optB88-vdW//r2SCAN+rVV10 run on amorphous SiO2 surface with an OH density of 4.1 nm⁻², NH3 adsorbed on a full inhibitor layer of acetic acid (bound by AcOH + OH* → C2H3O2* + H2O; 3.4 per nm²), 1.45 nm² periodic slab model (remark: r2SCAN+rVV10 missed its lab check on layers' densities and losses; one patch of a glass that a learned potential made; the slab has a lower form) finished: non-dissociative adsorption energy (negative if bound) = -0.60 eV